Compound; Symmetry; System; Theory; Remark; Result
TaV2MoO6; No. 146; +1.6% biaxial strain in the (0001) plane; MS2; doubtful: the cells may differ in a second way, such as a distortion that only some of them made, so their differences needn't come from the stated change; net magnetic moment 0.41 μB/atom
MnRu2In3; P4/mmm; on the lattice of MnCo2In3; MS1; -; theoretical band gap 0.00 eV
Ca3Cu2O4Cl2; No. 139; +2% biaxial strain in the (100) plane; PBEsol; -; "density of states within about 0.4 eV of the Fermi level 0.150 states/eV per atom; energy relative to the unstrained cell 3.921 meV/atom; mean in-plane stress, positive in tension 2.373 GPa"
ordered PbI1.5Br0.5; No. 164; -; r2SCAN; -; hole mass (harmonic mean over directions) 0.858 m_e